Computed values

Formula, Space group, System, Theory, Remark, Surface energy [J/m2]
orthorhombic Zn5Au6Mg (001), Immm, slab thickness = 6.6 Å, HISS, doubtful: it includes the strain energy of another functional's geometry, 1.0